Compound  Space group  Method  Remark  Bulk/shear modulus ratio  Longitudinal speed of sound [km/s]  Transverse sound velocity [km/s]  Debye velocity [km/s]  Debye characteristic temperature [K]  Minimum phonon thermal conductivity [W m-1 K-1]
SrCa2Al9  R-3m, rhombohedral  r2SCAN  metallic, and in good metals electrons carry most of the heat  1.73  6.34  3.63  4.03  436  1.0